Calculated properties

an O dangling bond (backed by one Si) near the interface of SiO2 on Si(001) (model 3), 5.3 Å into the amorphous SiO2 from interface 1, total charge 0, reaction: O-H + H′2 → O-H′ + HH′ | HSE06 (remark: one path at one site in one model; the products have a lower arrangement; this method missed its lab check) | relative energy of the final state (zero = neutral passivated site alone + H$_{2}$ gas): 0.07 eV